compound & symmetry & case & method & remark & electron effective mass [m_e] \\
\hline
Al$_2$GaP$_2$As & P3m1, No. 156 & -1.5% biaxial strain in the (10-10) plane & PBE & - & 0.35 \\
Pb$_3$GeSSe$_2$Te & - & two-dimensional structure, +1.5% uniaxial strain along a shortest lattice vector, other dimensions held & PBE & - & 0.17 \\
Li2PNbS6 & R3 & -1% uniaxial strain along [1-100] & PBE+D3(BJ) & - & 1.36 \\
MgCd3Sn4O8 & P3m1 & - & WC & - & 0.71 \\
WMoS$_2$Se$_2$ & Pm, No. 6 & +3% biaxial strain in the (001) plane & LDA & - & 0.43 \\
monoclinic GaAlO$_3$ & C2/m, No. 12 & - & PBE & - & 0.32 \\
Pb2ZrTiO6 & Pmm2 & - & r2SCAN+rVV10 & doubtful & 1.21 \\
AlB5P6 & Cm & - & GFN1-xTB (tight binding) & - & 0.47 \\
Hf$_2$GeSiO$_8$ & Cmm2, No. 35 & +5.4% shear strain between [001] and [100] & r2SCAN & - & 0.75 \\
Ga$_3$PAs$_2$ & Cm, No. 8 & -1.2% uniaxial strain along [001] & GLLB-SC & doubtful: the result may have an error that comes from the set-up or the analysis & 0.09 \\
hexagonal delafossite copper scandium oxide & - & -1% biaxial strain in the (0001) plane & GLLB-SC & - & 0.74 \\
Sc$_5$InN$_6$ & C2/m, No. 12 & - & PBEsol & doubtful: the k-points may have missed a band edge, or a crossing of bands & 0.34 \\
In$_2$Ga$_3$Al$_3$N$_8$ & Cm, No. 8 & - & PBE & doubtful: the differences between the cells may be largely numerical noise or rounding & 0.17 \\
PbSrHfTiO$_6$ & F$\bar{4}$3m, No. 216 & - & r2SCAN & - & 0.75 \\
Pb3ZrHf2O9 & Cmmm & - & PBEsol & doubtful & 0.27 \\
CdZn2S2Se & P3m1 & - & mBJ & - & 0.23 \\
MgZnO$_2$ & P$\bar{4}$m2, No. 115 & -0.8% biaxial strain in the (110) plane & PBE+D3(BJ) & - & 0.27 \\
rhombohedral lanthanum aluminate & - & +3% biaxial strain in the (0001) plane, other dimensions held & r2SCAN & - & 1.03 \\
Sc$_2$LuAlO$_6$ & P$\bar{6}$m2, No. 187 & +3% uniaxial strain along [0001] & PBEsol & - & 0.58 \\
Ga5AlP4As2 & P3m1 & +0.8% uniaxial strain along [11-20] & PBE & doubtful & 0.23 \\
Hf$_3$PtS$_8$ & P2/m, No. 10 & - & GLLB-SC & - & 0.79 \\
MgZn$_3$O$_4$ & P3m1, No. 156 & - & r2SCAN & - & 0.24 \\
Li$_2$VBiO$_6$ & R3, No. 146 & - & PBEsol & doubtful & 0.64 \\
potassium hexachloroniobate(V) (KNbCl$_6$) & F$\bar{4}$3m, No. 216 & - & revPBE & doubtful & 1.60 \\